Relaxed structures from a DFT study of an N dangling bond (backed by three Si) near the interface of Si3N4 on Si(111)

They can include metastable forms and reference structures, such as a clean host or a free molecule. Learned potentials proposed many of the starting structures, and made any amorphous part.

A reaction's end (H25N83Si172), relaxed in HSE06:
280
Lattice="11.5491 0 0 0 13.3358 0 -0.9832 0.6514 26.3475" pbc="T T T"
Si 7.44 6.496 0.449
Si 1.618 3.379 0.497
Si 11.148 6.671 0.502
Si 3.62 6.917 0.559
Si 11.229 0.306 0.73
Si 5.288 3.594 0.695
Si 1.772 10.181 0.655
Si 5.692 10.201 0.704
Si 3.497 0.182 0.772
Si 9.323 10.227 0.926
Si 9.351 3.372 0.997
Si 7.494 0.18 1.143
Si 1.654 5.678 1.194
Si 11.316 8.989 1.289
Si 7.476 8.843 1.385
Si 3.682 9.097 1.439
Si 5.449 5.755 1.522
Si 1.577 12.394 1.495
Si 5.472 12.398 1.544
Si 3.494 2.38 1.569
Si 7.264 2.472 1.606
Si 9.322 5.651 1.601
Si 11.332 2.404 1.719
Si 9.437 12.416 1.796
Si 1.677 5.69 3.672
Si 11.328 9.018 3.732
Si 7.451 8.982 3.788
Si 3.638 9.056 3.804
Si 3.562 2.392 3.913
Si 7.389 2.421 3.943
Si 5.516 5.75 3.885
Si 9.354 5.711 3.937
Si 1.635 12.399 3.865
Si 5.489 12.41 3.884
Si 11.309 2.382 4.027
Si 9.428 12.391 4.077
Si 1.699 7.905 4.537
Si 3.572 4.622 4.637
Si 9.398 7.949 4.623
Si 7.424 11.248 4.599
Si 3.575 11.272 4.608
Si 1.675 1.26 4.746
Si 5.488 1.288 4.71
Si 9.332 1.306 4.748
Si 7.418 4.626 4.717
Si 11.322 4.629 4.656
Si 5.524 7.957 4.672
Si 11.335 11.216 4.69
Si 1.697 7.912 6.932
Si -0.253 4.611 7.021
Si 3.591 4.604 7.023
Si 9.381 7.944 6.986
Si 5.516 7.959 7.026
Si -0.231 11.274 7.028
Si 3.594 11.279 6.952
Si 7.414 11.28 6.973
Si 1.681 1.276 7.091
Si 5.514 1.292 7.059
Si 9.339 1.286 7.095
Si 7.443 4.62 7.059
Si 1.694 10.147 7.716
Si 9.353 10.179 7.712
Si -0.233 6.829 7.761
Si 3.606 6.812 7.805
Si 7.436 6.845 7.792
Si 5.498 10.189 7.798
Si -0.261 13.518 7.843
Si 3.612 13.474 7.799
Si 1.656 3.515 7.854
Si 5.532 3.515 7.865
Si 9.361 3.501 7.867
Si 7.407 13.491 7.867
Si 1.694 10.184 10.038
Si 9.351 10.183 10.034
Si -0.231 6.82 10.109
Si 7.416 6.834 10.141
Si 3.631 13.469 10.132
Si 1.647 3.524 10.231
Si 9.348 3.482 10.244
Si 3.627 6.788 10.175
Si 5.494 10.193 10.161
Si -0.254 13.557 10.213
Si 5.569 3.515 10.251
Si 7.4 13.487 10.26
Si -0.248 9.082 10.706
Si 3.611 2.365 10.837
Si 3.559 9.027 10.84
Si 7.443 9.07 10.836
Si 9.355 5.742 10.874
Si 1.693 12.399 10.875
Si 9.373 12.371 10.88
Si 1.683 5.759 11.018
Si -0.278 2.447 11.126
Si 5.551 5.728 11.114
Si 5.471 12.367 11.112
Si 7.446 2.353 11.166
Si -0.275 9.092 12.991
Si 3.607 2.367 13.135
Si 9.35 5.82 13.193
Si 3.471 9.05 13.153
Si 7.392 9.094 13.152
Si 9.381 12.356 13.201
Si 1.67 12.463 13.21
Si 1.769 5.814 13.409
Si 5.395 12.331 13.548
Si 7.471 2.317 13.642
Si -0.297 2.587 13.562
Si 5.599 5.744 13.562
Si 9.364 8.068 13.861
Si -0.201 11.263 13.882
Si 1.668 1.377 14.031
Si 5.431 8.102 14.007
Si 7.445 11.262 14.008
Si 3.643 4.493 14.094
Si 1.518 8.072 14.08
Si -0.265 5.055 14.215
Si 3.384 11.128 14.17
Si 9.534 1.077 14.289
Si 5.32 1.227 14.338
Si 7.642 4.663 14.353
H 7.627 11.064 15.477
N 9.684 8.256 15.562
N 5.383 8.709 15.626
N 0.149 11.238 15.617
N 1.967 1.45 15.736
N 3.537 3.883 15.694
H 7.114 2.128 15.799
N -0.557 5.889 15.821
N 1.024 8.442 15.792
N 2.997 10.46 15.807
N 9.837 13.595 15.846
N 8.105 4.797 16.045
H 9.316 9.106 15.971
N 4.791 1.246 16.068
H 6.135 8.368 16.22
Si 3.35 2.246 16.31
Si -0.449 7.638 16.32
Si 1.324 10.115 16.311
H 1.535 0.789 16.383
Si 4.296 9.579 16.63
Si -0.592 12.407 16.649
H -0.279 3.197 16.676
Si 9.726 5.022 16.666
N 7.186 2.225 16.809
N 10.298 3.4 16.864
Si 8.754 13.377 17.187
Si 7.126 3.922 17.265
Si 4.041 4.387 17.284
N 7.037 13.008 17.28
Si 5.951 1.15 17.377
N 5.647 4.579 17.509
H 3.229 7.638 17.513
H 8.264 7.832 17.456
N 9.657 11.918 17.641
H 3.514 12.436 17.584
H 2.019 5.448 17.662
N 5.208 10.583 17.679
N 0.64 13.06 17.725
N 3.654 8.516 17.795
N 3.264 2.873 17.893
N 2.955 5.527 18.039
N 10.831 8.163 18.039
N 0.994 10.408 18.011
Si 6.611 11.496 18.047
H 0.294 0.55 18.205
N 9.601 5.809 18.186
Si 9.663 2.712 18.287
N 9.396 1.038 18.43
Si 9.255 7.432 18.463
N 7.849 10.355 18.518
N 3.214 12.167 18.514
N 8.192 3.6 18.644
Si 1.547 11.94 18.7
H 10.103 5.369 18.945
N 5.137 1.431 19.015
Si 0.085 9.336 19.012
Si 9.23 11.221 19.105
H 0.156 3.513 19.169
Si 4.445 11.157 19.176
Si 4.436 8.383 19.305
N -0.578 2.874 19.438
N 6.105 8.116 19.384
H 7.336 1.089 19.542
Si 3.775 2.561 19.453
N 5.886 12.056 19.496
Si 7.396 9.192 19.647
Si 3.087 5.578 19.746
Si 8.693 0.666 19.933
H 1.644 1.771 19.923
N 8.475 7.791 19.977
N 10.365 10.202 19.975
N 3.686 7.134 20.147
Si 7.811 4.174 20.173
Si 5.578 13.578 20.166
N 4.08 4.167 20.271
N 6.641 5.417 20.297
N 1.17 9 20.34
N 4.098 9.822 20.264
N 8.588 12.324 20.298
Si 6.928 7.022 20.427
N 1.497 11.968 20.438
N 2.453 1.985 20.499
N 1.522 6.095 20.537
Si 2.184 7.685 20.816
N 9.305 4.502 20.944
Si 10.384 3.135 21.006
N 9.181 1.798 21.157
N 6.786 3.234 21.228
Si 5.531 4.425 21.213
N 7.188 9.924 21.186
Si 1.359 10.481 21.348
N 4.365 12.959 21.264
N 6.572 0.647 21.562
Si 2.759 12.516 21.611
Si 10.228 10.172 21.711
Si 7.704 11.533 21.664
N 0.346 3.894 21.8
Si 0.682 5.553 21.909
Si 7.617 1.953 21.963
Si 3.74 9.656 22.014
N 6.559 7.351 22.13
H 9.015 8.117 22.065
Si 2.081 1.966 22.21
N 2.716 10.941 22.336
N 2.702 8.271 22.364
Si 9.442 5.013 22.529
Si 6.544 8.976 22.489
N 0.135 10.415 22.504
N -0.818 6.173 22.565
N 9.099 11.14 22.563
Si 5.487 13.137 22.564
N 9.613 8.632 22.722
N 2.432 13.68 22.769
N 5.212 4.985 22.868
N 6.523 11.878 22.985
H 2.626 5.477 23.111
N 5.044 9.55 23.052
N 0.608 1.908 23.199
N 3.34 2.695 23.257
N 8.083 5.52 23.326
N 1.707 5.878 23.284
N 9.954 3.593 23.412
Si 6.479 6.12 23.373
Si 0.1 3.507 23.497
N 7.816 1.892 23.664
Si 10.538 7.402 23.722
Si 1.994 7.535 23.761
Si 8.859 9.917 23.751
Si 3.306 1.079 24.027
Si 4.414 3.853 23.997
N 7.262 9.511 24.035
Si 5.931 10.646 24.045
N 4.969 13.902 24.011
N 0.441 8.202 24.13
Si 0.191 9.931 24.16
Si 6.363 1.521 24.556
Si 9.126 2.651 24.589
N 10.146 10.063 24.841
Si 0.597 1.703 24.905
N 5.61 2.978 24.879
H 1.932 11.29 24.938
Si 8.359 5.684 25.012
H 3.9 8.005 24.964
N 0.638 3.48 25.168
H 6.297 3.648 25.218
N 6.752 6.45 25.152
N 9.702 6.847 25.164
N 2.971 7.652 25.164
H 4.969 12.247 25.211
H 3.405 5.577 25.315
N 1.082 10.847 25.259
H 10.091 10.955 25.315
N 2.17 0.984 25.385
N 10.358 1.46 25.355
N 3.896 4.695 25.387
N 5.077 11.245 25.371
N 8.541 4.02 25.597
H 7.677 13.324 25.604
H 8.172 11.249 25.825
N 7.078 0.761 25.861
